[r2SCAN+rVV10] a 4-atom Mo cluster on hydroxylated monoclinic HfO2(-111), with 2.3 terminal OH and 2.3 bridging OH per nm², lowest heaped or upright form: shortest Mo-Mo distance in the cluster = 2.15 Å, nearest-neighbour distance to surface O = 2.15 Å, net Bader charge of the cluster = 0.76 e, Hirshfeld-partitioned net spin moment on the supported cluster = 0.0 Bohr magnetons, E_adh, frozen free-cluster reference (positive = bound) = 5.78 eV
[r2SCAN ΔSCF on r2SCAN+rVV10 geometries] OH-terminated amorphous SiO₂ (4.1 OH nm⁻²), O atom (in a molecule with no bond to the surface; bonded to C; accepting 2 H bonds from O) of intact adsorbed acetone, coverage 0.69 per nm² (remark: its lab check passed, but had no case like this; one small patch, and a learned potential made the glass; the surface is metastable, as it has a lower form; at best metastable, as a reacted form is lower): BE(O 1s) relative to E_vac of the surface prior to adsorption (single-line experimental calibration) = 538.54 eV, oxygen 1s core-electron binding energy shift (ΔCEBE) from the same level in the substrate = 0.33 eV, initial-state contribution to the O 1s core-level shift relative to the substrate peak = 0.43 eV, relaxation contribution to the O 1s chemical shift with respect to the substrate peak = -0.10 eV
[r2SCAN+rVV10] clean Si(001)-2×1 with +3.0% in-plane biaxial strain, reaction GeH4(g) → GeH3* + H* (dissociative adsorption) at the two atoms of one dimer (bare Si and bare Si), 2.51 nm² cell: Ge-Si bond length of the newly formed bond in the product = 2.39 Å, H-Si bond length of the newly formed bond in the product = 1.49 Å
[hybrid DFT (HSE06)] Ga1 In1 O4 Zn1 in No. 10, Mn_{Ga} defect, Ga and Zn ordered in rows, charge +2, spin 1, about Cs symmetry, nucleus: O with 1 Mn at 1.82 Å and 3 In at 2.27 to 2.34 Å, 1.82 Å from the atom with the most spin: ¹⁷O isotropic hyperfine coupling constant = -1.02 MHz, electron–nuclear dipolar coupling constant T for ¹⁷O (A∥ = A_iso + 2T) = 4.85 MHz, ¹⁷O C_Q = -4.71 MHz, η = 0.02, spin-up minus spin-down electron count in the atom's Voronoi cell = 0.011 electrons, net p-electron spin within the atom's projector augmented-wave sphere = -0.002 electrons
[PBEsol on r2SCAN geometries] initially bare TiN(100), then modified (N replaced by 2 O: 2.8 per nm²), recoil ejection of TiO from the surface, kick along the outward normal to the group TiO as a whole, which has 3 Ti-N and 2 Ti-O bonds to the surface and whose Ti lies 1.64 Å below the highest atom, 0.71 nm² cell at 0 K (remark: not checked against measurements): unrelaxed removal energy of neutral TiO (all atoms fixed) = 7.38 eV
[rev-vdW-DF2] elementary step *AlCl + *H → *Al + *HCl over W(110) (remark: this method missed its lab check): E_a relative to separately adsorbed reactants = 2.27 eV
[scalar-relativistic MP2] isolated system of one neutral phosphorus atom and one neutral cobalt atom, lowest electronic state found, spin-unrestricted (remark: unlike r2SCAN's): excess of α over β electrons at an interatomic distance of 1.2 Å = 0.00, excess of α over β electrons at an interatomic distance of 1.6 Å = 0.00
[r2SCAN+rVV10//rev-vdW-DF2] MoH(EtCp)2 adsorbed on Mo(110) (remark: the same calculation in rev-vdW-DF2 missed its lab check): ΔE_f (vs. Mo(s), CH₄(g), H₂(g)) = 11.00 eV
[optB88-vdW//rev-vdW-DF2] reaction H2* + Br* → HBr* + H* on Al-terminated γ-TiAl(110) (remark: not checked against measurements): reaction energy with each species adsorbed separately = 0.70 eV
[r2SCAN+rVV10] calcium-doped tetragonal Hf₀.₅Zr₀.₅O₂ (space group P42/nmc) with Ca on 6.25% of its cation sites and compensating vacancies on 3.12% of its O sites, clamped to the polar phase's (111) plane at +2% biaxial strain, in its own lowest orientation, one quasi-random Hf15Zr15Ca2O62 cell (remark: the tetragonal cell is distorted, and is tetragonal only on average): Ca effective coordination number = 6.7, average bond distance of Ca to its bonded neighbors = 2.374 Å, Hf effective coordination number = 6.5, average bond distance of Hf to its bonded neighbors = 2.129 Å, Zr effective coordination number = 6.7, average bond distance of Zr to its bonded neighbors = 2.158 Å
[r2SCAN+rVV10] amorphous Al₂O₃ surface with an OH density of 7.2 nm⁻², inhibitor layer of butyltrihydroxysilane (bound by Si(nBu)(OH)3 + OH* → SiC4H11O3* + H2O), 1.11 nm² cell, 0.9 molecules per nm² (remark: one patch of a glass that a learned potential made; sensitive to the site; the slab has a lower form): mean O-Al bond length to the surface = 1.73 Å, mean Bader charge summed over the atoms of a molecule's largest adsorbed fragment = -0.90 e, Δμ per cell vs. the uninhibited surface (positive for positive end outward) = 0.03 e Å
[ωB97M-V//ωB97X-D3(BJ)] reaction Co(OH)₂(g) + e⁻ → Co(OH)(g) + OH⁺(g) + 2e⁻ (remark: not checked against measurements; spin-contaminated): 0 K thermochemical threshold energy = 17.23 eV
[transition-state theory on rev-vdW-DF2//r2SCAN+rVV10] clean Ru(0001), reaction Ru(EtCp)2 → C14H17Ru* + H* (by C-H scission; Ru(EtCp)2 = bis(ethylcyclopentadienyl)ruthenium) at a full inhibitor layer of ethanethiol (bound by EtSH → C2H5S* + ½ H2; 6.3 per nm²), 1.57 nm² cell, gas at 10 Pa (remark: not checked against measurements; a higher saddle may lie on the way; an unconfirmed saddle; with estimated vibrations): Arrhenius activation energy of the reaction from the adsorbed state at 250 °C = 2.64 eV, log10 of the rate constant from the adsorbed state in s⁻¹ at 250 °C = -12.6, log10 of the backward rate constant (s⁻¹) at 250 °C = 9.1, decadic logarithm of the reaction probability per incident molecule at 250 °C = -26.3
[TASK on r2SCAN geometries] 4H-SiC (P63mc) doped with aluminum to 1.0×10²¹ cm⁻³ (2.08% of the carbon sites), periodic array of neutral dopants, site beside 4 Si (hexagonal), at the undoped r2SCAN lattice, site symmetry 3m, no spin-orbit coupling (remark: not checked against measurements; another form is close in energy, and other methods may prefer it; the valence band edge is ill-defined): computed mean energy of the second-lowest minority-spin impurity band in the gap (above the valence band edge) = 1.38 eV, computed bottom of the second-lowest minority-spin impurity band in the gap (above the valence band edge) = 1.29 eV, computed top of the second-lowest minority-spin impurity band in the gap (above the valence band edge) = 1.45 eV, filling of the second-lowest minority-spin impurity band in the gap = 50 %, share on Al of the second-lowest minority-spin impurity band in the gap = 20 %, fraction of the second-lowest minority-spin in-gap impurity band localized on the neighbors of Al = 31 %
[r2SCAN molecular dynamics] Si3N4, recoiling N atom, β-Si3N4 structure, on a threefold axis, bonded to 3 Si, 182-atom cell at 0 K, kicked along [-0.81 1 -0.19 -0.42], 18° from pointing at a bonded neighbour, on a line that passes 0.6 Å from the Si atom 1.6 Å ahead (remark: not checked against measurements): stored defect energy after relaxation (32.6 eV PKA) = 9.64 eV, stored defect energy after relaxation (35.7 eV PKA) = 9.64 eV
[r2SCAN + Landauer transport] C at 8 atoms per nm² sandwiched by CsCl-type RhAl(110) on either side, listed from the bottom up, close-packed rows parallel (remark: this method missed its lab check on sharp joins of pure metals; an idealized interface): area-specific resistance = 1.92 fΩ m², average probability of electron reflection = 44.3 %, ballistic Landauer conductance per unit area = 0.2307 ×10¹⁵ S/m²